## indium gallium zinc oxide (InGaZnO4) (P2/m), W_{In}–O_{i} pair, Ga and Zn arranged in rows, defect of C1 symmetry in the +3 charge state
RPBE at r2SCAN's lattice results
remark: further local modes may be missing
O-O bond distance at the defect site: 1.438 Å

## clean m-HfO2(-111), surface O atom (bonded to O and 2 Hf; 1.5 Å below the adsorbate-free surface's top heavy atom; one of 2 alike) beside reacted XeF2 (split into Xe (on Hf) and 2 × F (on Hf)), surface coverage 0.76 nm⁻²
r2SCAN+rVV10 results
remark: other products may be lower
bond length d(O-O): 1.46 Å
bonded O–Hf distance: 2.26 Å